Calculated properties

DFT-r2SCAN predicts that Mo2O11P2 in No. 62 has a 4d orbital population per Mo atom (occupied states) of 3.4, an occupied Mo 4d band center relative to the valence band maximum of -3.90 eV, a 3p orbital population per P atom (occupied states) of 1.1, an occupied P 3p band center relative to the valence band maximum of -5.50 eV, a 2p orbital population per O atom (occupied states) of 4.8 and an occupied O 2p band center relative to the valence band maximum of -2.68 eV.

DFT-r2SCAN predicts that Al4Pd2RuLa in No. 166 has a 5d orbital population per La atom (occupied states) of 2.2, a La 5d-band center vs. E_F (occupied states) of -1.61 eV, a 4f orbital population per La atom (occupied states) of 0.1, a La 4f-band center vs. E_F (occupied states) of -1.25 eV, a 4d orbital population per Ru atom (occupied states) of 7.7 and a Ru 4d-band center vs. E_F (occupied states) of -2.69 eV.

DFT-r2SCAN gives Sr4AlTaO8 in Cmmm a 3p orbital population per Al atom (occupied states) of 0.6, an occupied Al 3p band center relative to the valence band maximum of -3.78 eV, a 5d orbital population per Ta atom (occupied states) of 2.4, an occupied Ta 5d band center relative to the valence band maximum of -4.09 eV, a 2p orbital population per O atom (occupied states) of 5.2 and an occupied O 2p band center relative to the valence band maximum of -2.14 eV.

DFT-r2SCAN predicts that Zn4AgY in No. 216 has a 4d orbital population per Y atom (occupied states) of 2.8, an Y 4d-band center vs. E_F (occupied states) of -2.64 eV, a 4d orbital population per Ag atom (occupied states) of 9.8, an Ag 4d-band center vs. E_F (occupied states) of -5.19 eV, a 3d orbital population per Zn atom (occupied states) of 10 and a Zn 3d-band center vs. E_F (occupied states) of -7.87 eV.

DFT-r2SCAN predicts that Co7Y4Si6 in No. 229 has a 4d orbital population per Y atom (occupied states) of 2.3, an Y 4d-band center vs. E_F (occupied states) of -2.67 eV, a 3d orbital population per Co atom (occupied states) of 8.0, a Co 3d-band center vs. E_F (occupied states) of -1.57 eV, a 3p orbital population per Si atom (occupied states) of 3.0 and a Si 3p-band center vs. E_F (occupied states) of -3.21 eV.

r2SCAN+rVV10 gives C7H6AgNO2 in No. 33 a 4d orbital population per Ag atom (occupied states) of 9.8, an occupied Ag 4d band center relative to the valence band maximum of -2.66 eV, a 2p orbital population per C atom (occupied states) of 2.7, an occupied C 2p band center relative to the valence band maximum of -5.60 eV, a 2p orbital population per O atom (occupied states) of 4.7 and an occupied O 2p band center relative to the valence band maximum of -4.19 eV.

DFT-r2SCAN predicts that VNbB4 in No. 191 has a 4d orbital population per Nb atom (occupied states) of 4.1, a Nb 4d-band center vs. E_F (occupied states) of -4.57 eV, a 3d orbital population per V atom (occupied states) of 3.9, a V 3d-band center vs. E_F (occupied states) of -3.37 eV, a 2p orbital population per B atom (occupied states) of 2.5 and a B 2p-band center vs. E_F (occupied states) of -6.25 eV.

DFT-r2SCAN predicts that Cs2Al2O(AsO4)2 in P-1 has a 5p orbital population per Cs atom (occupied states) of 5.9, an occupied Cs 5p band center relative to the valence band maximum of -5.70 eV, a 3p orbital population per Al atom (occupied states) of 0.7, an occupied Al 3p band center relative to the valence band maximum of -3.40 eV, a 4s orbital population per As atom (occupied states) of 0.5 and an occupied As 4s band center relative to the valence band maximum of -8.36 eV.

r2SCAN+rVV10 gives BiGa2Se4 in P4/nnc a 6s orbital population per Bi atom (occupied states) of 1.9, an occupied Bi 6s band center relative to the valence band maximum of -9.83 eV, a 6p orbital population per Bi atom (occupied states) of 2.5, an occupied Bi 6p band center relative to the valence band maximum of -2.39 eV, a 4s orbital population per Ga atom (occupied states) of 1.0 and an occupied Ga 4s band center relative to the valence band maximum of -6.79 eV.

DFT-r2SCAN gives RhIrIn2 in P4/mmm a 5p orbital population per In atom (occupied states) of 2.0 and an In 5p-band center vs. E_F (occupied states) of -4.57 eV.

DFT-r2SCAN predicts that Y2Ir4Ge3Si in P-4m2 has a 4p orbital population per Ge atom (occupied states) of 2.8, a Ge 4p-band center vs. E_F (occupied states) of -4.29 eV, a 3p orbital population per Si atom (occupied states) of 2.7 and a Si 3p-band center vs. E_F (occupied states) of -4.14 eV.

DFT-r2SCAN gives CaIn2Ga in P4/mmm a 4p orbital population per Ga atom (occupied states) of 2.2 and a Ga 4p-band center vs. E_F (occupied states) of -2.48 eV.

r2SCAN+U predicts that La3Co2ScO9 in P-3m1 has a 3d orbital population per Sc atom (occupied states) of 1.3, an occupied Sc 3d band center relative to the valence band maximum of -3.25 eV, a 2p orbital population per O atom (occupied states) of 4.9 and an occupied O 2p band center relative to the valence band maximum of -2.56 eV.

DFT-r2SCAN gives Al2GaZnLa in No. 119 a 5d orbital population per La atom (occupied states) of 2.3, a La 5d-band center vs. E_F (occupied states) of -2.49 eV, a 4f orbital population per La atom (occupied states) of 0.2, a La 4f-band center vs. E_F (occupied states) of -1.51 eV, a 3d orbital population per Zn atom (occupied states) of 9.9 and a Zn 3d-band center vs. E_F (occupied states) of -7.83 eV.

DFT-r2SCAN predicts that Mo5WV2Nb in No. 36 has a 4d orbital population per Mo atom (occupied states) of 5.2 and a Mo 4d-band center vs. E_F (occupied states) of -2.57 eV.

r2SCAN+rVV10 gives Bi4AuPt2 in No. 227 a 5d orbital population per Pt atom (occupied states) of 9.0, a Pt 5d-band center vs. E_F (occupied states) of -3.44 eV, a 5d orbital population per Au atom (occupied states) of 9.7, an Au 5d-band center vs. E_F (occupied states) of -4.48 eV, a 6s orbital population per Bi atom (occupied states) of 1.9 and a Bi 6s-band center vs. E_F (occupied states) of -10.90 eV.

DFT-r2SCAN predicts that Sn4AgPd3Sr2 in No. 115 has a 4d orbital population per Pd atom (occupied states) of 9.4, a Pd 4d-band center vs. E_F (occupied states) of -3.23 eV, a 4d orbital population per Ag atom (occupied states) of 9.8, an Ag 4d-band center vs. E_F (occupied states) of -5.30 eV, a 5s orbital population per Sn atom (occupied states) of 1.5 and a Sn 5s-band center vs. E_F (occupied states) of -7.47 eV.

DFT-r2SCAN predicts that Sc4Pt5Zn in P4/mmm has a 3d orbital population per Sc atom (occupied states) of 1.8, a Sc 3d-band center vs. E_F (occupied states) of -3.07 eV, a 5d orbital population per Pt atom (occupied states) of 9.1, a Pt 5d-band center vs. E_F (occupied states) of -3.69 eV, a 3d orbital population per Zn atom (occupied states) of 10 and a Zn 3d-band center vs. E_F (occupied states) of -7.67 eV.

DFT-r2SCAN predicts that La4AuGe3 in Pmm2 has a 5d orbital population per La atom (occupied states) of 2.1, a La 5d-band center vs. E_F (occupied states) of -1.91 eV, a 4f orbital population per La atom (occupied states) of 0.1, a La 4f-band center vs. E_F (occupied states) of -1.59 eV, a 5d orbital population per Au atom (occupied states) of 9.5 and an Au 5d-band center vs. E_F (occupied states) of -5.00 eV.

DFT-r2SCAN gives Ir2RhTi3 in No. 123 a 3d orbital population per Ti atom (occupied states) of 2.8, a Ti 3d-band center vs. E_F (occupied states) of -2.80 eV, a 4d orbital population per Rh atom (occupied states) of 8.3, a Rh 4d-band center vs. E_F (occupied states) of -3.36 eV, a 5d orbital population per Ir atom (occupied states) of 8.0 and an Ir 5d-band center vs. E_F (occupied states) of -3.75 eV.

DFT-r2SCAN predicts that Y2Co2SiC in Immm has a 2p orbital population per C atom (occupied states) of 3.4 and a C 2p-band center vs. E_F (occupied states) of -3.90 eV.

DFT-r2SCAN gives AlCoMn2 in No. 99 a 3d orbital population per Mn atom (occupied states) of 5.7, a Mn 3d-band center vs. E_F (occupied states) of -2.84 eV, a 3d orbital population per Co atom (occupied states) of 7.9, a Co 3d-band center vs. E_F (occupied states) of -2.11 eV, a 3p orbital population per Al atom (occupied states) of 2.6 and an Al 3p-band center vs. E_F (occupied states) of -3.78 eV.

r2SCAN+rVV10 gives LaBaAs2S6 in No. 14 a 5p orbital population per Ba atom (occupied states) of 6.0, an occupied Ba 5p band center relative to the valence band maximum of -12.61 eV, a 5d orbital population per La atom (occupied states) of 1.8, a 4f orbital population per La atom (occupied states) of 0.2, an occupied La 4f band center relative to the valence band maximum of -1.84 eV and a 4s orbital population per As atom (occupied states) of 1.8.

r2SCAN+U+rVV10 predicts that RhMnKCl6 in No. 149 has a 3p orbital population per Cl atom (occupied states) of 5.5 and an occupied Cl 3p band center relative to the valence band maximum of -2.71 eV.

r2SCAN+rVV10 predicts that ThTlLiS3 in No. 63 has a 6s orbital population per Tl atom (occupied states) of 1.9, an occupied Tl 6s band center relative to the valence band maximum of -3.80 eV, a 6p orbital population per Tl atom (occupied states) of 0.8, a 6d orbital population per Th atom (occupied states) of 2.3, a 5f orbital population per Th atom (occupied states) of 0.7 and an occupied Th 5f band center relative to the valence band maximum of -1.21 eV.

r2SCAN+U+rVV10 gives Mo3N2Cl11 in No. 29 a 4d orbital population per Mo atom (occupied states) of 3.9, an occupied Mo 4d band center relative to the valence band maximum of -3.82 eV, a 2p orbital population per N atom (occupied states) of 3.5, an occupied N 2p band center relative to the valence band maximum of -3.37 eV, a 3p orbital population per Cl atom (occupied states) of 5.3 and an occupied Cl 3p band center relative to the valence band maximum of -2.25 eV.

DFT-r2SCAN gives RuSc3Si3 in No. 62 a 3d orbital population per Sc atom (occupied states) of 1.9, a Sc 3d-band center vs. E_F (occupied states) of -1.89 eV, a 4d orbital population per Ru atom (occupied states) of 7.5, a Ru 4d-band center vs. E_F (occupied states) of -2.44 eV, a 3p orbital population per Si atom (occupied states) of 3.1 and a Si 3p-band center vs. E_F (occupied states) of -3.15 eV.

DFT-r2SCAN predicts that CaCo2As2 in P4/nmm has a 3d orbital population per Co atom (occupied states) of 8.0, a Co 3d-band center vs. E_F (occupied states) of -2.03 eV, a 4s orbital population per As atom (occupied states) of 1.7, an As 4s-band center vs. E_F (occupied states) of -11.84 eV, a 4p orbital population per As atom (occupied states) of 4.0 and an As 4p-band center vs. E_F (occupied states) of -4.12 eV.

DFT-r2SCAN predicts that Gd2H4Te in No. 166 has a 5d orbital population per Gd atom (occupied states) of 2.0, an occupied Gd 5d band center relative to the valence band maximum of -3.12 eV, a 4f orbital population per Gd atom (occupied states) of 7.1, an occupied Gd 4f band center relative to the valence band maximum of -4.91 eV, a 1s orbital population per H atom (occupied states) of 1.2 and an occupied H 1s band center relative to the valence band maximum of -3.58 eV.

DFT-r2SCAN predicts that Al3RhNi2Zr3 in No. 189 has a 3p orbital population per Al atom (occupied states) of 2.3 and an Al 3p-band center vs. E_F (occupied states) of -2.86 eV.

DFT-r2SCAN predicts that WFe14Si in Cmmm has a 5d orbital population per W atom (occupied states) of 5.1, a W 5d-band center vs. E_F (occupied states) of -3.50 eV, a 3d orbital population per Fe atom (occupied states) of 6.8, a Fe 3d-band center vs. E_F (occupied states) of -2.45 eV, a 3p orbital population per Si atom (occupied states) of 3.3 and a Si 3p-band center vs. E_F (occupied states) of -4.64 eV.

r2SCAN+rVV10 gives Y5GeBi4 in No. 87 a 4d orbital population per Y atom (occupied states) of 1.9, a 4s orbital population per Ge atom (occupied states) of 1.4, a Ge 4s-band center vs. E_F (occupied states) of -7.45 eV, a 4p orbital population per Ge atom (occupied states) of 3.3, a Ge 4p-band center vs. E_F (occupied states) of -1.03 eV and a 6s orbital population per Bi atom (occupied states) of 1.6.